According to r2SCAN+rVV10, the reaction [C4H9S]* + Ru(chd)(CO)3 → [C4H9S]Ru(chd)(CO)2* + CO (Ru(chd)(CO)3 = tricarbonyl(1,3-cyclohexadiene)ruthenium) at a full inhibitor layer of butanethiol (bound by BuSH → C4H9S* + ½ H2; 5.6 per nm²), less one molecule per cell, on bare (100) face of TiN (cell footprint 1.78 nm²) (remark: an unconfirmed saddle; the reference layer relaxed to a lower form) has a transition-state Bader charge of the reacting S atom of -0.51 e, a transition-state Bader charge of the reacting Ru atom of 0.74 e and a transition-state Bader charge of the reacting C atom of 1.07 e.
At the r2SCAN+rVV10 level, the reaction [C2H5S]* + Mo(CO)6 → [C2H5S]Mo(CO)5* + CO at a full inhibitor layer of ethanethiol (bound by EtSH → C2H5S* + ½ H2; 6.1 per nm²), less one molecule per cell, on clean tungsten (110) surface (cell footprint 1.48 nm²) (remark: an unconfirmed saddle; other bonds change too) shows a transition-state Bader charge of the reacting S atom of -0.58 e, a transition-state Bader charge of the reacting Mo atom of 1.43 e and a transition-state Bader charge of the reacting C atom of 1.14 e.